Calculated properties

crystal, space group, functional, energy offset between the first and second valence bands [eV]
C₁₅H₁₂BrNO₂S, "P1̄, triclinic", r²SCAN+rVV10, 0.13
Ag₃NbF₈, "C222, orthorhombic", r²SCAN+rVV10, 0.15
BiTiSbO₆, "P312, trigonal", r2SCAN meta-GGA, 1.20
C9H12N2O2S, P21, r²SCAN+rVV10, 0.00
Na₃Tm₂ScSe₆, "C2/m, monoclinic", r2SCAN meta-GGA, 0.00
C₂₈H₂₀Cl₆N₄, "P1̄, triclinic", r²SCAN+rVV10, 0.67
C₅H₉ErN₂O₈, "C222₁, orthorhombic", r²SCAN+rVV10, 0.02
SrYAl₃O₇, "Cmm2, orthorhombic", r2SCAN meta-GGA, 0.03
Na₃YI₆, "C2, monoclinic", r²SCAN+rVV10, 0.00
CsTmO₂, "R3̄m, rhombohedral", r2SCAN meta-GGA, 0.06
C8H12O4, P-1, r²SCAN+rVV10, 0.37
Sc₄Zr₃O₁₂, "P1, triclinic", r2SCAN meta-GGA, 0.04